First-principles data

HfSn2S6 (space group C2/m) by PET-OMAD-S+D3(BJ) (machine-learned potential) => volume per atom 21 Å^3/atom
baddeleyite-type TiO2(001) surface, 7.5 Å film by WC => electron affinity (EA) 4.8 eV; vs experimental value: TiO2 (phase not stated): electron affinity = 4.1 eV
MoVS3Se (space group #156), Bi_V defect, 1 in 4 by LDA => near-Fermi-level density of states (DOS, window half-width ≈ 0.4 eV) 0.362 states/eV per atom, total spin moment per cell 0.002 μ_B, highest spin moment of any atom 0.000 μ_B
CdZn4S4Se (space group #8), neutral V_S defect (site 1 of 4), 30-atom cell by PBE => calculated widest gap in the density of states around EF 0.951 eV, calculated energy gap between occupied and unoccupied states 0.951 eV
rutile-type WO2(100) surface, 7.5 Å film by WC => work function 5.9 eV; vs experimental value: WO2 (P21/c): work function = 4.95 eV
Ga3AlP2As2 (space group #160), neutral P_Ga defect (next to 3 As and 1 P), 32-atom cell by PBEsol => mean outward displacement of first-shell atoms from the defect site 0.006 Å, maximum host-atom displacement Δr_max 0.095 Å
BiInTe3 (space group #12), nanosheet, 2 layers by LDA (remark: doubtful: the cells may differ in a second way, such as a distortion that only some of them made, so their differences needn't come from the stated change) => ionization potential 5.5 eV
Sn4C3Ge(11-20) surface (space group #156), 9.4 Å film by PBE => ionization potential 4.5 eV
Li4AgCuSb2(11-20) surface (space group #160), 9.2 Å film by vdW-DF-C09 => electron affinity (EA) 3.1 eV
GaAl4As4Sb (space group #8) by PBE => calculated widest gap in the density of states around EF 0.232 eV, calculated energy gap between occupied and unoccupied states 0.232 eV
Mo3ReS5Se3 (space group #6), As_Se defect (site 2 of 3), 1 in 6 by LDA (remark: doubtful: it includes the strain energy of another functional's geometry) => ΔE_sub 0.2 eV
MnSe (space group R-3m), Bi substituting for Se, 1 in 14 by PBE (remark: doubtful: the moment doesn't fit the electron count, so bands are partly filled on this k-mesh) => total spin moment per cell 0.557 μ_B, highest spin moment of any atom 4.310 μ_B
Pd5PtGa2 (space group I4/mmm) by PBE => volume per atom 15 Å^3/atom
InGaS3(010) surface (space group #9), 13.3 Å film by PBE => electron affinity (EA) 4.4 eV
CsAg2Cl2I (space group #11) by PBEsol => enthalpy of formation -1.0 eV per atom
ordered Mg0.5Zn0.5O(10-10) surface (space group #166), 3.5 Å film by PBE => electron affinity (EA) 4.1 eV
In3Al2GaN6 (space group #157) by PBEsol (remark: doubtful) => average ε∞ 6.724
C16 Zr2Rh, Ni_Rh defect, 1 in 8 by r2SCAN => a 6.495 Å, length of lattice vector c 5.586 Å, avg. dopant–NN distance (10 neighbors) 2.759 Å, lattice volume change on a per-atom basis -1.225 %
NiSi2(111) surface (space group #225), 12.4 Å film by r2SCAN => calculated bandgap energy 0.0 eV
HfTiNbN3 (space group #44) by LDA => near-Fermi-level density of states (DOS, window half-width ≈ 0.2 eV) 0.357 states/eV per atom
In2Ga2AsSb3 (space group #160), neutral As_In defect (site 2 of 2), 32-atom cell by r2SCAN => mean outward displacement of first-shell atoms from the defect site -0.005 Å, maximum host-atom displacement Δr_max 0.043 Å
YLuCl6 (space group C2), sheet, 2 layers by HSE06@PBE => calculated minimum direct band gap 6.499 eV
InTe, nanosheet by r2SCAN => electron affinity (EA) 3.9 eV
Ni5Li4Ga (space group P4/m), (110) surface, 8.8 Å film by PBE => surface energy σ 1.3 J m-2